{"compound": "K2Li2ThO4", "space_group": "C2/m, #12", "method": "r2SCAN meta-GGA", "mean electron mass [electron masses]": 0.56}